Computed values

orthorhombic Ru<sub>5</sub>Rh<sub>3</sub> [Pmm2, orthorhombic]
functional: r²SCAN
minimum Ru–Ru interatomic distance: 2.63 Å
NN Ru–Rh separation: 2.65 Å
minimum Rh–Rh interatomic distance: 2.66 Å

SrGeO3 [P212121]
functional: r²SCAN
electron effective mass: 0.43 m_e

triclinic C<sub>15</sub>H<sub>15</sub>N<sub>3</sub>S [P-1, triclinic]
functional: r²SCAN+rVV10
atomic volume: 9.4 Å³/atom

orthorhombic TlAgCd<sub>2</sub>F<sub>8</sub> [Pmmm, orthorhombic]
functional: HSE
calculated direct band gap: 0.88 eV
bandgap calculated with spin–orbit coupling (SOC): 0.83 eV
calculated lowest direct energy gap with spin–orbit effects: 0.83 eV

cubic Y<sub>12</sub>Co<sub>6</sub>Sn [Im-3, cubic]
functional: r²SCAN
Y-site V<sub>zz</sub>: -4.59 ×10²¹ V/m²
asymmetry parameter of the electric field gradient at Y: 0.34
Co-site V<sub>zz</sub>: 6.10 ×10²¹ V/m²
asymmetry parameter of the electric field gradient at Co: 0.86
magnitude of the Co quadrupole coupling constant: 61.9 MHz
position of the highest-frequency peak in the cobalt NQR spectrum: 12.2 MHz

rhombohedral Mg<sub>4</sub>IrPd<sub>2</sub> [R-3m, rhombohedral]
functional: r²SCAN
reflectivity (450 nm): 57 %
reflectivity (550 nm): 64 %
reflectivity (633 nm): 66 %
reflectivity (650 nm): 66 %

tetragonal LaCo<sub>2</sub>Si<sub>2</sub> [P4/nmm, tetragonal]
functional: r²SCAN
mean atoms-in-molecules (AIM) basin volume for La: 19.4 Å^3
mean atoms-in-molecules (AIM) basin volume for Co: 14.4 Å^3
mean atoms-in-molecules (AIM) basin volume for Si: 15.4 Å^3

monoclinic RbUO<sub>3</sub>Cl [P2<sub>1</sub>/m, monoclinic]
functional: r²SCAN
avg. Bader charge (Rb): 0.90 e
avg. Bader charge (U): 2.98 e
avg. Bader charge (O): -1.05 e
avg. Bader charge (Cl): -0.73 e

orthorhombic RhPtGa<sub>3</sub> [Immm, orthorhombic]
functional: r²SCAN
density of electronic states at ε<sub>F</sub>: 0.30 per eV per atom

rhombohedral Na<sub>3</sub>Tl<sub>3</sub>VCl<sub>8</sub> [R-3m, rhombohedral]
functional: HSE
calculated E<sub>g</sub>: 2.53 eV

trigonal BaSrMgCl<sub>6</sub> [P-31c, trigonal]
functional: r²SCAN+rVV10
Ba-site V<sub>zz</sub>: 0.89 ×10²¹ V/m²
asymmetry parameter of the electric field gradient at Ba: 0.00
magnitude of the Ba quadrupole coupling constant: 5.10 MHz
position of the highest-frequency peak in the barium NQR spectrum: 2.55 MHz
Sr-site V<sub>zz</sub>: 3.10 ×10²¹ V/m²
asymmetry parameter of the electric field gradient at Sr: 0.00

Ag6Al5 [P1]
functional: r²SCAN
NN Ag–Al separation: 2.73 Å

monoclinic SrLa<sub>2</sub>TeO<sub>7</sub> [P2<sub>1</sub>/c, monoclinic]
functional: HSE
calculated E<sub>g</sub>: 4.82 eV

tetragonal Mg<sub>4</sub>AuIn<sub>3</sub> [P4/mmm, tetragonal]
functional: r²SCAN
mean atoms-in-molecules (AIM) basin volume for Mg: 7.4 Å^3
mean atoms-in-molecules (AIM) basin volume for Au: 32.9 Å^3
mean atoms-in-molecules (AIM) basin volume for In: 36.5 Å^3

orthorhombic Y<sub>3</sub>Rh<sub>7</sub>P<sub>2</sub> [Cmmm, orthorhombic]
functional: r²SCAN
remark: metallic, and in good metals electrons carry most of the heat
B/G: 2.83
longitudinal speed of sound: 5.35 km s⁻¹
shear wave velocity: 2.62 km s⁻¹
Debye-averaged speed of sound: 2.95 km s⁻¹
Debye temperature θ<sub>D</sub>: 343 K
glass limit of κ<sub>lat</sub>: 0.90 W m-1 K-1

orthorhombic NaUO<sub>2</sub>Br<sub>2</sub> [Amm2, orthorhombic]
functional: r²SCAN+U
density-of-states mass of conduction electrons: 6.2 m_e
N<sub>C</sub> (300 K): 3.9e+20 cm⁻³
energy offset of the next same-spin conduction band: 0.19 eV
hole DOS effective mass: 34 m_e
VB effective density of states at 300 K: 5.1e+21 cm⁻³
energy separation to the next valence band of the same spin: 0.43 eV